DFT results

We ran r2SCAN+rVV10 on In3AlAs4 (P-43m) and found that its formation enthalpy is -0.41 eV atom⁻¹.

When a disordered solid solution of Ga0.923B0.077P (F-43m) is calculated with r²SCAN, the formation enthalpy is -0.48 eV atom⁻¹.

When a disordered solid solution of Hf0.5V0.5N (Fm-3m) is calculated with r²SCAN, the formation enthalpy is -1.60 eV atom⁻¹.

When ordered TiTe0.5Se1.5 (C2/m) is calculated with r2SCAN+rVV10, the formation enthalpy is -1.19 eV atom⁻¹.

We ran r²SCAN on a disordered solid solution of La0.5Y1.5BiO2 (I4/mmm) and found that its formation enthalpy is -2.94 eV atom⁻¹.

When a disordered solid solution of CuGa0.75B0.25S2 (I-42d) is calculated with r²SCAN, the formation enthalpy is -0.62 eV atom⁻¹.

We ran r²SCAN on a random alloy of Al3.5Ni0.5C3 (R-3m) and found that its formation enthalpy is -0.03 eV atom⁻¹.

When ordered W0.75Mo0.25Se2 (P-6m2) is calculated with r2SCAN+rVV10, the formation enthalpy is -0.65 eV atom⁻¹.

When Ag4(SO4)Te (P213) is calculated with r²SCAN, the formation enthalpy is -0.75 eV atom⁻¹.

We ran r2SCAN+U on WMnCa2O6 (P21/c) and found that its formation enthalpy is -2.79 eV atom⁻¹.

When a random alloy of Zn0.75Mg0.25TiO3 (R-3) is calculated with r²SCAN, the formation enthalpy is -2.80 eV atom⁻¹.

We ran r²SCAN on a disordered solid solution of Lu1.8Bi0.2Sn2O7 (Fd-3m) and found that its formation enthalpy is -2.67 eV atom⁻¹.

We ran r²SCAN on Mg2Co2AgZn5 (P4/mbm) and found that its formation enthalpy is 0.01 eV atom⁻¹.

When BaOs2P2 (I4/mmm) is calculated with r²SCAN, the formation enthalpy is -0.81 eV atom⁻¹.

We ran r²SCAN on MoVC (P3m1) and found that its formation enthalpy is -0.35 eV atom⁻¹.

When a disordered solid solution of Sb1.75Cr0.25S3 (P1) is calculated with r2SCAN+rVV10 (remark: The cell didn't keep the structure that is given, since its atoms moved up to 1.2 Å from their sites, so its values are those of a distorted form), the formation enthalpy is -0.36 eV atom⁻¹.